Calculated properties

C on the Si site adjacent to P on the Si site in β-Si$_{3}$N$_{4}$ (P6$_{3}$/m) (charge -3, atom: P with 3 N at 1.53 to 1.72 Å and 1 C at 1.79 Å, part of the defect) was studied in DFT (r2SCAN), where its Bader charge of P (ground state) equals 3.29 e.
Within r2SCAN + a Boltzmann size-effect model, hexagonal ReB$_{2}$ ((10-11) top surface, current in that plane and perpendicular to [-12-10], single crystal with fully diffuse surfaces) (remark: not checked against measurements; its bulk resistivity comes from a calculation that missed its lab check) is found to have a thin-film resistivity at 295 K (5 nm thick) of 10.6 μΩ cm, a thin-film resistivity at 295 K (10 nm thick) of 7.35 μΩ cm and a thin-film resistivity at 295 K (20 nm thick) of 5.57 μΩ cm.